First-principles data

At the r2SCAN level, Lu₂WO₆(0 1 3) (P2/c) (remark: may be polar) shows a surface energy of 1.25 J/m².
According to r2SCAN, the (20-21) surface of Zr2Fe3Al (P63/mmc) has a surface energy of 2.27 J/m².